interface of β-Al0.25Ga1.75O3 with β-In0.25Ga1.75O3, coherently strained to (001)-oriented β-Al0.5In0.25Ga1.25O3 by a dielectric-dependent hybrid + spin-orbit coupling → conduction band offset E_c(second layer) − E_c(first layer) -0.332 eV, computed band gap of the first layer 5.15 eV, computed band gap of the second layer 4.83 eV
SrZrO3/KTaO3 on KTaO3(001) by a dielectric-dependent hybrid + spin-orbit coupling (remark: this method failed a lab check: barrier for electrons) → conduction band offset E_c(second layer) − E_c(first layer) -1.91 eV
interface of InAs with In0.8125Al0.1875As, coherently strained to (001)-oriented In0.75Al0.25As by HSE06 + spin-orbit coupling → conduction band offset E_c(second layer) − E_c(first layer) 0.254 eV, valence band offset E_v(first layer) − E_v(second layer) 0.154 eV, computed band gap of the first layer 0.316 eV, computed band gap of the second layer 0.723 eV
GaSb/In0.625Ga0.375As0.5Sb0.5 on GaSb(001) by HSE06 + spin-orbit coupling → conduction band offset E_c(second layer) − E_c(first layer) -0.537 eV, valence band offset E_v(first layer) − E_v(second layer) 0.199 eV, computed band gap of the first layer 0.589 eV, computed band gap of the second layer 0.251 eV
interface of β-Al0.25In0.25Ga1.5O3 with β-Ga2O3, coherently strained to (001)-oriented β-Al0.25In0.25Ga1.5O3 by a dielectric-dependent hybrid + spin-orbit coupling → conduction band offset E_c(second layer) − E_c(first layer) -0.0383 eV, computed band gap of the first layer 4.93 eV, computed band gap of the second layer 4.90 eV
interface of GaAs with Al0.3125Ga0.6875As0.75P0.25, coherently strained to (001)-oriented GaAs by HSE06 + spin-orbit coupling → conduction band offset E_c(second layer) − E_c(first layer) 0.324 eV, valence band offset E_v(first layer) − E_v(second layer) 0.252 eV, computed band gap of the first layer 1.30 eV, computed band gap of the second layer 1.88 eV
In0.125Ga0.875N/In0.3125Al0.6875N on GaN(0001) by HSE06 + spin-orbit coupling → conduction band offset E_c(second layer) − E_c(first layer) 0.145 eV, computed band gap of the first layer 2.75 eV, computed band gap of the second layer 2.91 eV
interface of In0.125Ga0.875As with In0.5Ga0.5As, coherently strained to (001)-oriented In0.125Ga0.875As by HSE06 + spin-orbit coupling → conduction band offset E_c(second layer) − E_c(first layer) -0.177 eV, valence band offset E_v(first layer) − E_v(second layer) -0.122 eV, computed band gap of the first layer 1.05 eV, computed band gap of the second layer 0.753 eV
interface of InAs with In0.8125Ga0.1875As0.625P0.375, coherently strained to (001)-oriented InP by HSE06 + spin-orbit coupling → conduction band offset E_c(second layer) − E_c(first layer) 0.232 eV, valence band offset E_v(first layer) − E_v(second layer) 0.246 eV, computed band gap of the first layer 0.319 eV, computed band gap of the second layer 0.796 eV
interface of PbHfO3 with KTa0.75Nb0.25O3, coherently strained to (001)-oriented PbHfO3 by a dielectric-dependent hybrid + spin-orbit coupling (remark: this method failed a lab check: barrier for electrons) → conduction band offset E_c(second layer) − E_c(first layer) -0.878 eV
AlAs0.8125Sb0.1875/AlAs on AlAs0.8125Sb0.1875(001) by HSE06 + spin-orbit coupling → conduction band offset E_c(second layer) − E_c(first layer) -0.0546 eV, valence band offset E_v(first layer) − E_v(second layer) 0.250 eV, computed band gap of the first layer 1.65 eV, computed band gap of the second layer 1.84 eV
interface of Si with Si0.3125Ge0.6875, coherently strained to (001)-oriented Si0.5Ge0.5 by HSE06 + spin-orbit coupling → conduction band offset E_c(second layer) − E_c(first layer) 0.557 eV, valence band offset E_v(first layer) − E_v(second layer) -0.458 eV, computed band gap of the first layer 0.793 eV, computed band gap of the second layer 0.892 eV
interface of In0.8125Al0.125Ga0.0625As0.5625Sb0.4375 with In0.8125Al0.125Ga0.0625Sb, coherently strained to (001)-oriented In0.3125Ga0.6875Sb by HSE06 + spin-orbit coupling → conduction band offset E_c(second layer) − E_c(first layer) 0.477 eV, valence band offset E_v(first layer) − E_v(second layer) -0.359 eV, computed band gap of the first layer 0.228 eV, computed band gap of the second layer 0.346 eV
interface of InP with In0.625Al0.375P, coherently strained to (001)-oriented InP by HSE06 + spin-orbit coupling → conduction band offset E_c(second layer) − E_c(first layer) 0.501 eV, valence band offset E_v(first layer) − E_v(second layer) 0.0514 eV, computed band gap of the first layer 1.38 eV, computed band gap of the second layer 1.94 eV
interface of AlP with AlAs, coherently strained to (001)-oriented AlP by HSE06 + spin-orbit coupling → conduction band offset E_c(second layer) − E_c(first layer) 0.125 eV, valence band offset E_v(first layer) − E_v(second layer) -0.709 eV, computed band gap of the first layer 2.25 eV, computed band gap of the second layer 1.67 eV
interface of In0.9375Al0.0625As0.9375Sb0.0625 with In0.6875Al0.3125As, coherently strained to (001)-oriented GaSb by HSE06 + spin-orbit coupling → conduction band offset E_c(second layer) − E_c(first layer) 0.309 eV, valence band offset E_v(first layer) − E_v(second layer) 0.0965 eV, computed band gap of the first layer 0.298 eV, computed band gap of the second layer 0.704 eV
interface of MgSe with MgS0.3125Se0.4375Te0.25, coherently strained to (001)-oriented InP by HSE06 + spin-orbit coupling → conduction band offset E_c(second layer) − E_c(first layer) 0.0618 eV, valence band offset E_v(first layer) − E_v(second layer) -0.680 eV, computed band gap of the first layer 3.52 eV, computed band gap of the second layer 2.91 eV
interface of GaAs0.0625P0.9375 with AlAs0.1875P0.8125, coherently strained to (110)-oriented GaAs0.5625P0.4375 by HSE06 + spin-orbit coupling → conduction band offset E_c(second layer) − E_c(first layer) -0.498 eV, valence band offset E_v(first layer) − E_v(second layer) 0.540 eV, computed band gap of the first layer 2.06 eV, computed band gap of the second layer 2.10 eV
interface of In0.375Ga0.625As with GaAs, coherently strained to (001)-oriented In0.375Ga0.625As by HSE06 + spin-orbit coupling → conduction band offset E_c(second layer) − E_c(first layer) 0.237 eV, valence band offset E_v(first layer) − E_v(second layer) -0.0995 eV, computed band gap of the first layer 0.743 eV, computed band gap of the second layer 0.880 eV
interface of In0.0625Al0.6875Ga0.25N with AlN, coherently strained to (0001)-oriented AlN by HSE06 + spin-orbit coupling → conduction band offset E_c(second layer) − E_c(first layer) 0.857 eV, computed band gap of the first layer 4.30 eV, computed band gap of the second layer 5.64 eV
interface of In0.25Al0.125Ga0.625As with Al0.625Ga0.375As0.75Sb0.25, coherently strained to (001)-oriented GaAs by HSE06 + spin-orbit coupling → conduction band offset E_c(second layer) − E_c(first layer) 0.351 eV, valence band offset E_v(first layer) − E_v(second layer) -0.0873 eV, computed band gap of the first layer 1.16 eV, computed band gap of the second layer 1.42 eV
interface of In0.875Ga0.125As with AlSb, coherently strained to (001)-oriented InAs by HSE06 + spin-orbit coupling → conduction band offset E_c(second layer) − E_c(first layer) 1.35 eV, valence band offset E_v(first layer) − E_v(second layer) -0.190 eV, computed band gap of the first layer 0.256 eV, computed band gap of the second layer 1.42 eV
interface of AlAs with Al0.875Ga0.125As, coherently strained to (001)-oriented GaAs by HSE06 + spin-orbit coupling → conduction band offset E_c(second layer) − E_c(first layer) 0.0705 eV, valence band offset E_v(first layer) − E_v(second layer) -0.0772 eV, computed band gap of the first layer 1.97 eV, computed band gap of the second layer 1.96 eV
interface of Zn0.375Cd0.625Se with Zn0.5625Cd0.25Mg0.1875Se, coherently strained to (001)-oriented InP by HSE06 + spin-orbit coupling → conduction band offset E_c(second layer) − E_c(first layer) 0.375 eV, valence band offset E_v(first layer) − E_v(second layer) 0.138 eV, computed band gap of the first layer 1.62 eV, computed band gap of the second layer 2.13 eV